{"compound": "Ba4Ge2SeS7", "space_group": "P1", "method": "hybrid DFT (HSE06)", "heat of formation [eV per atom]": -1.6}
{"compound": "Zn4MgSe4Te", "space_group": "Imm2", "method": "hybrid DFT (HSE06)", "calculated Eg^dir [eV]": 2.192}
{"compound": "HfLaAs", "space_group": "P4/nmm", "method": "hybrid DFT (HSE06)", "lowest Γ-point phonon frequency excluding acoustic modes (imaginary reported as negative) [cm^-1]": 91.90}
{"compound": "Rb2InSbTe4", "space_group": "P2/m", "method": "hybrid DFT (HSE06)", "calculated Eg^dir [eV]": 1.390}
{"compound": "Sn4NiPd", "space_group": "P4/mmm", "system": "at p = 6 GPa", "method": "DFT-PBEsol", "mean density of states in a window of roughly ±0.2 eV centred on EF [states/eV per atom]": 0.403}
{"compound": "La2Ti4CoIr3", "space_group": "Amm2", "method": "PET-OMat-S (machine-learned potential)", "volume per atom [Å3/atom]": 20}
{"compound": "B4PAsSb2", "space_group": "Pmm2", "system": "at 2 GPa", "method": "hybrid DFT (HSE06)", "lowest Γ-point phonon frequency excluding acoustic modes (imaginary reported as negative) [cm^-1]": 115.8}
{"compound": "PtTa5", "space_group": "C2/m", "system": "+1.5% equibiaxial strain in (100), other strain components zero", "method": "optB88-vdW", "calculated band-gap energy [eV]": 0.0}
{"compound": "TiHfWC3", "space_group": "Imm2", "method": "DFT-PBEsol", "remark": "without LO-TO splitting", "top zone-centre optical mode [cm^-1]": 686}
{"compound": "AuRb3SeS", "space_group": "R3c", "system": "using the K3AuSeS cell parameters", "method": "TPSSh", "calculated band-gap energy [eV]": 3.3}
{"compound": "PtO2", "space_group": "P6_3mc", "system": "+1% (0001) biaxial strain", "method": "DFT (LDA)", "calculated Eg^dir [eV]": 1.797}
{"compound": "CaLaPdCu", "space_group": "Amm2", "method": "PBEsol+SOC", "remark": "doubtful: it includes the strain energy of another functional's geometry", "heat of formation [eV per atom]": -0.4}
{"compound": "InSbTe4", "space_group": "C2/m", "method": "PET-OMAD-S (machine-learned potential)", "heat of formation [eV per atom]": -0.1}
{"compound": "AlTiO3", "space_group": "R-3", "system": "using the TiRuO3 cell parameters", "method": "MACE-MPA-0 (machine-learned potential)", "remark": "doubtful: it relaxed to a cell whose proportions differ from the given one's by over 8%", "lowest Γ-point phonon frequency excluding acoustic modes (imaginary reported as negative) [cm^-1]": 120.9}
{"compound": "Rh3Ru", "space_group": "Pmmm", "method": "DFT (LDA)", "heat of formation [eV per atom]": 0.0}
{"compound": "BiYNa2O4", "space_group": "P2/m", "system": "at p = 5 GPa", "method": "HSE12", "calculated band-gap energy [eV]": 3.5}
{"compound": "TlRb3Cl4", "space_group": "I4/mmm", "method": "DFT (r2SCAN)", "lattice parameter a [angstrom]": 6.562, "c-axis length [angstrom]": 13.12, "crystal density [g/cm³]": 3.541, "⟨dNN⟩ [angstrom]": 3.264, "average distance between Rb and its 6 nearest neighbours [angstrom]": 3.286}
{"compound": "Zn2CdMgS4", "space_group": "I-42m", "method": "DD-RSH-CAM", "calculated Eg^dir [eV]": 3.901}
{"compound": "Zn4Mg2S3Te3", "space_group": "P3m1", "system": "using the Cd2Zn4S3Te3 cell parameters", "method": "LDA+U+SOC", "remark": "doubtful: the gap is so narrow that the bands may be crossed or inverted", "calculated band-gap energy [eV]": 0.1}
{"compound": "beta-HgCu2I4", "system": "ε_[001] = -1.5%, uniaxial", "method": "GFN1-xTB (tight binding)", "lowest Γ-point phonon frequency excluding acoustic modes (imaginary reported as negative) [cm^-1]": 55.28}
{"compound": "NaCl-type MgSe", "system": "ε_[111] = -1.5%, uniaxial", "method": "PET-OMAD-S (machine-learned potential)", "volume per atom [Å3/atom]": 20}
{"compound": "MgLaAu2Zn2", "space_group": "P-3m1", "method": "vdW-DF2", "elastic constant C33 [GPa]": 74.56, "elastic constant C44 [GPa]": 5.72, "Voigt-Reuss-Hill Poisson ratio ν_VRH": 0.399}
{"compound": "BiInK2I6", "space_group": "R-3", "method": "hybrid DFT (HSE06)", "calculated Eg^dir [eV]": 1.630}
{"compound": "ThK2GeSeS3", "space_group": "Pm", "method": "PET-OMat-S (machine-learned potential)", "lowest Γ-point phonon frequency excluding acoustic modes (imaginary reported as negative) [cm^-1]": -94.02}